First-principles data

compound & space group & case & method & energy relative to the unstrained cell [meV/atom] & uniaxial stress, positive in tension [GPa] \\
\hline
AuNa$_{4}$IBrCl & #10 & uniaxial ε_[001] = +1.6%, ε$_{⊥}$ = 0 & r²SCAN & 0.790 & 0.574 \\